Computed values

compound; system; functional; remark; free energy of reaction (each gas at 1 bar, 25 °C) [eV]; free energy of reaction (each gas at 1 bar, 400 °C) [eV]; free energy of reaction (each gas at 1 bar, 900 °C) [eV]
amorphous SiO2 with one OH group per six Si atoms (Si36O75H6 model); reaction Si-O + HCl → Si-Cl + H-O of one molecule with one Si-O bond, single site chosen for a low-energy product: bond length 1.61 Å, Si under attack with 4 O neighbors, departing O with 2 Si neighbors and a bond angle of 141°; r2SCAN+rVV10; "this method missed its lab check on reaction energies; the glass is a bond-switching model"; 0.33; 0.91; 1.64
amorphous SiBCN (hydrogen content 8 at.%, cell composition Si28B24N54C8H10); reaction B-C + H2O → B-OH + H-C of one molecule with one B-C bond, at one representative 1.55 Å B–C bond, attacked B coordinated by 2 N and 1 C, leaving C by 2 B and 2 Si at 99°, 111° and 118° to that bond; r2SCAN+rVV10; "this method missed its lab check on reaction energies; the glass is a bond-switching model; this glass's gap and easiest reactions may be those of defects"; 0.39; 1.02; 1.83
amorphous SiOCN (hydrogen content 11 at.%, cell composition Si40O40N18C10H14); reaction Si-O + H2O → Si-OH + H-O of one molecule with one Si-O bond, at one 1.67 Å bond selected for a low product energy, attacked Si coordinated by 3 O and 1 C, leaving O by 2 Si, Si–O–Si angle 172°; r2SCAN+rVV10; "this method missed its lab check on reaction energies; the glass is a bond-switching model"; -0.58; 0.06; 0.87
amorphous Al2O3; reaction Al-O + HF → Al-F + H-O of one molecule with one Al-O bond, at one 1.85 Å bond picked for a low transition state, with the attacked Al bonded to 5 O, and the leaving O to 3 Al at angles of 92° and 145° to the bond; r2SCAN+rVV10; "this method missed its lab check on reaction energies; a learned potential made the glass; the search is unsure in glasses with a metal; the attacked bond doesn't fully break"; -0.13; 0.46; 1.22
a-SiCN:H with 39 at.% H (modeled as Si36N22C28H54); reaction Si-C + H2O → Si-OH + H-C of one molecule with one Si-C bond, single site chosen for low TS energy, bond length: 1.91 Å, attacked Si coordination: 1 N + 3 C, leaving C coordination: 4 Si, angles to the bond at that C: 99°, 102°, 108°; r2SCAN+rVV10; "this method missed its lab check on reaction energies; the glass is a bond-switching model"; 0.27; 0.91; 1.73
a-GeSe2; reaction Se-Se + HF → Se-F + H-Se of one molecule with one Se-Se bond, at one 2.31 Å bond picked as typical, with the attacked Se bonded to 1 Se and 1 Ge, and the leaving Se to 1 Se and 1 Ge at an angle of 100° to the bond; r2SCAN+rVV10; "this method missed its lab check on reaction energies; a learned potential made the glass; the attacked bond doesn't fully break"; 2.06; 2.57; 3.20
borophosphosilicate glass (BPSG) with 3 B and 2 P atoms per 14 Si atoms (Si28B6P4O75 cell); reaction P=O + HF → P(F)-OH of one molecule with one P=O bond, at one representative 1.45 Å bond, attacked P with P–O bond lengths of 1.45, 1.54, 1.57 and 1.60 Å, double-bonded O bound to 1 P; r2SCAN+rVV10; "this method missed its lab check on reaction energies; the glass is a bond-switching model"; 0.33; 0.92; 1.68
hydrogenated amorphous silicon carbide (SiC:H) with 42% H (modelled as Si40C44H60); reaction Si-C + HF → Si-F + H-C of one molecule with one Si-C bond, at one 1.9 Å bond picked for a low transition state, with the attacked Si bonded to 4 C, and the leaving C to 4 Si at angles of 84°, 104° and 136° to the bond; r2SCAN+rVV10; "this method missed its lab check on reaction energies; the glass is a bond-switching model"; -0.61; -0.01; 0.77